Simulation summary

An As-on-Si substitution (AsSi) (8-fold site) in BaIn4Si3 (No. 123) (8.33% As-doped) was studied in DFT (PBE), where its lattice parameter along the a axis equals 4.788 angstrom, its c equals 9.286 angstrom, its mean dopant-site bond length (CN = 8) equals 2.998 angstrom and its change in average atomic volume equals 1.007 %.

An In-on-Si substitution (InSi) in B20 NiSi (No. 198) (6.25% In-doped) was studied in DFT (PBE), where its lattice parameter along the a axis equals 4.556 angstrom, its mean dopant-site bond length (CN = 7) equals 2.600 angstrom and its change in average atomic volume equals 2.491 %.

Within PBE+D3(BJ), TiSn2Se6 (No. 148) is found to have a lattice parameter along the a axis of 6.587 angstrom and a c of 17.24 angstrom.

Within DFT (PBEsol), HfSnSi2O8 (No. 119) is found to have a lattice parameter along the a axis of 6.541 angstrom, a c of 6.014 angstrom, a theoretical density of 6.213 g/cc, a mean distance to the closest neighbouring atom of 1.713 angstrom and an average distance from Si to its 4 nearest neighbors of 1.636 angstrom.

Within r2SCAN meta-GGA, a Si-on-Al substitution (SiAl) (site 1 of 3) in HAl5O8 (No. 186) (sublattice concentration 1/10) is found to have a lattice parameter along the a axis of 5.601 angstrom, a c of 8.909 angstrom, a mean dopant-site bond length (CN = 6) of 2.023 angstrom and a change in average atomic volume of 2.614 %.

ordered Mg0.8Zn0.2O (No. 87) was studied in DFT (PBE), where its lattice parameter along the a axis equals 6.753 angstrom and its c equals 4.266 angstrom.

A Fe-on-Ni substitution (FeNi) in SrNiO2 (No. 63) (12.5% Fe-doped) was studied in DFT (PBEsol), where its lattice parameter along the a axis equals 3.659 angstrom, its cell parameter along the b axis equals 16.05 angstrom, its c equals 3.721 angstrom, its mean dopant-site bond length (CN = 4) equals 1.843 angstrom and its change in average atomic volume equals 0.450 %.

ordered Ta0.5Nb0.5 (No. 221) was studied in DFT (PBEsol), where its lattice parameter along the a axis equals 3.276 angstrom, its theoretical density equals 12.93 g/cc, its mean distance to the closest neighbouring atom equals 2.837 angstrom and its smallest interatomic separation equals 2.837 angstrom.

A Sc-on-Hf substitution (ScHf) in rocksalt HfC (No. 225) (sublattice concentration 1/16) was studied in DFT (PBE), where its lattice parameter along the a axis equals 4.648 angstrom, its mean dopant-site bond length (CN = 6) equals 2.345 angstrom and its change in average atomic volume equals 0.036 %.

Cl substituting for F in CaCrF4 (I4/mcm) (1 in 16) was studied in r2SCAN meta-GGA, where its lattice parameter along the a axis equals 5.530 angstrom, its c equals 10.73 angstrom, its ⟨dNN⟩ at the dopant site equals 2.280 angstrom and its change in average atomic volume equals 4.961 %.

Within DFT (PBEsol), Pb5S2Se2Te (No. 107) is found to have a lattice parameter along the a axis of 4.309 angstrom, a c of 30.64 angstrom, a theoretical density of 8.088 g/cc, a mean distance to the closest neighbouring atom of 2.918 angstrom and a smallest interatomic separation of 2.841 angstrom.

BaCuRuAs2 (No. 119) was studied in DFT (PBE), where its lattice parameter along the a axis equals 4.135 angstrom, its c equals 12.68 angstrom, its theoretical density equals 6.922 g/cc, its mean distance to the closest neighbouring atom equals 2.657 angstrom and its smallest interatomic separation equals 2.457 angstrom.

Within DFT (PBE), a Cd-on-Li substitution (CdLi) in LiSrSbS3 (No. 14) (sublattice concentration 1/4) is found to have a lattice parameter along the a axis of 5.991 angstrom, a cell parameter along the b axis of 12.35 angstrom, a c of 8.061 angstrom, a mean dopant-site bond length (CN = 4) of 2.661 angstrom and a change in average atomic volume of -0.634 %.

Within DFT (PBEsol), In5AlN6 (No. 115) is found to have a lattice parameter along the a axis of 3.449 angstrom, a c of 14.68 angstrom, a theoretical density of 6.516 g/cc, a mean distance to the closest neighbouring atom of 2.099 angstrom and an average distance from Al to its 4 nearest neighbors of 1.949 angstrom.

Within DFT (PBE), TiWAl6 (No. 123) is found to have a lattice parameter along the a axis of 3.818 angstrom and a c of 8.458 angstrom.

Sn2CuO3 (P4/nmm) was studied in rev-vdW-DF2, where its lattice parameter along the a axis equals 3.837 angstrom, its c equals 13.71 angstrom, its theoretical density equals 5.741 g/cc, its mean distance to the closest neighbouring atom equals 2.151 angstrom and its average interlayer distance d equals 13.71 angstrom.

Al2SeS (P-6m2) was studied in PBE+D3(BJ), where its lattice parameter along the a axis equals 3.636 angstrom and its c equals 15.99 angstrom.

RhCo (No. 166) was studied in DFT (PBE), where its lattice parameter along the a axis equals 2.644 angstrom, its c equals 12.74 angstrom, its theoretical density equals 10.45 g/cc, its mean distance to the closest neighbouring atom equals 2.615 angstrom and its smallest interatomic separation equals 2.615 angstrom.

Within r2SCAN meta-GGA, MgCd4ZnS6 (P3m1) is found to have a lattice parameter along the a axis of 4.074 angstrom and a c of 20.05 angstrom.

Within DFT (PBE), a N-on-O substitution (NO) (site 1 of 2) in fergusonite GdNbO4 (12.5% N-doped) is found to have a lattice parameter along the a axis of 7.152 angstrom, a cell parameter along the b axis of 11.25 angstrom, a c of 5.105 angstrom, a ⟨dNN⟩ at the dopant site of 1.988 angstrom and a change in average atomic volume of 0.533 %.

InGaPAs (No. 31) was studied in DFT (PBE), where its lattice parameter along the a axis equals 4.140 angstrom, its cell parameter along the b axis equals 8.269 angstrom, its c equals 5.847 angstrom, its theoretical density equals 4.819 g/cc, its mean distance to the closest neighbouring atom equals 2.456 angstrom and its smallest interatomic separation equals 2.383 angstrom.

Within DFT (PBEsol), a Sb-on-Bi substitution (SbBi) in CsBi2 (No. 227) (sublattice concentration 1/16) is found to have a lattice parameter along the a axis of 9.599 angstrom, a mean dopant-site bond length (CN = 6) of 3.365 angstrom and a change in average atomic volume of -0.609 %.

Sr substituting for K in KAgO2 (Cmcm) (12.5% Sr) was studied in r2SCAN meta-GGA, where its lattice parameter along the a axis equals 4.133 angstrom, its cell parameter along the b axis equals 12.01 angstrom, its c equals 5.945 angstrom, its mean dopant-site bond length (CN = 6) equals 2.564 angstrom and its change in average atomic volume equals -1.085 %.

ZrNbN2 (P-6m2) was studied in DFT (PBEsol), where its lattice parameter along the a axis equals 3.044 angstrom, its c equals 5.509 angstrom, its theoretical density equals 7.968 g/cc, its mean distance to the closest neighbouring atom equals 2.215 angstrom and its average distance from Zr to its 6 nearest neighbors equals 2.270 angstrom.